With PBE+D3, we obtain for ordered Si<sub>1.5</sub>Ge<sub>0.5</sub>C [I-4m2] a D(E) averaged from about 0.4 eV below to about 0.4 eV above E<sub>F</sub> of 0.192 states/eV per atom.
Calculations on the (101) surface of Bi<sub>2</sub>O<sub>2</sub>Te [I4/mmm] (11.5 Å film) with GGA-PBEsol (remark: doubtful: it includes the strain energy of another functional's geometry) yield a surface energy per unit area of 0.52 J/m^2.